[r2SCAN molecular dynamics] initially bare TiN(100), then modified (N replaced by O: 2.8 per nm²), recoil ejection of TiO2 from the surface, kick along the outward normal to the group TiO2 as a whole with ligands that it shared with its neighbours, which has 3 Ti-N and 8 O-Ti bonds to the surface and whose Ti lies 0.22 Å below the highest atom, 0.71 nm² cell at 0 K (remark: not checked against measurements): estimated outward kinetic energy E_k retained by TiO2 after ejection by a recoil of 16.18 eV = 0.13 eV, estimated outward kinetic energy E_k retained by TiO2 after ejection by a recoil of 23.2 eV = 8.24 eV